{"compound": "ZrHfN2O (100)", "space_group": "I4mm, no. 107", "system": "t_film = 4.0 Å", "method": "DFT-LDA", "ionization potential [eV]": 5.14}